{"compound": "alpha-quartz silicon dioxide", "space_group": "P3₂21", "system": "complex formed by a substitutional fluorine impurity at the oxygen site and an oxygen-site vacancy, charge 0, spin 1/2, about C1 symmetry, nucleus: O with 2 Si at 1.61 to 1.62 Å, 3.19 Å from the atom with the most spin", "method": "r²SCAN on HSE06 geometries", "quadrupolar coupling constant χ of oxygen-17 [MHz]": -5.24, "∫(ρ↑ − ρ↓) dV over the atom's Voronoi cell [electrons]": 0.033}
{"compound": "monoclinic hafnia", "space_group": "P2₁/c", "system": "copper at an interstitial site, charge 0, spin 1/2, about C1 symmetry, nucleus: O with 4 Hf at 2.12 to 2.30 Å, 2.86 Å from the atom with the most spin", "method": "r²SCAN on HSE06 geometries", "remark": "this charge is never the stable one", "quadrupolar coupling constant χ of oxygen-17 [MHz]": -0.46, "∫(ρ↑ − ρ↓) dV over the atom's Voronoi cell [electrons]": 0.064}
{"compound": "corundum (aluminum oxide)", "system": "complex formed by interstitial oxygen and interstitial oxygen, charge -1, spin 1/2, about C1 symmetry, nucleus: O with 3 Al at 1.85 to 1.91 Å and 1 O at 1.90 Å, part of the defect and with the most spin", "method": "r²SCAN on HSE06 geometries", "remark": "this charge is never the stable one", "quadrupolar coupling constant χ of oxygen-17 [MHz]": -6.77, "∫(ρ↑ − ρ↓) dV over the atom's Voronoi cell [electrons]": 0.459}